DFT results

Calculations on the [LaF(OH)(H2O)6]⁺ cation in water (distorted dodecahedral, singlet) with B3LYP-D4/C-PCM with no outer waters yield a d(La–F) of 2.355 Å, a La–O(hydroxo) bond length of 2.426 Å, a shortest bond distance between lanthanum and an aqua ligand of 2.654 Å and a longest La–water bond distance of 2.820 Å. With PBEsol on r2SCAN geometries, we obtain for Ge interstitial in a-WN (relaxed from the largest voids, mean over sites) (remark: not checked against measurements; a learned potential made the glass) an incorporation energy with respect to bulk Ge of 0.86 eV.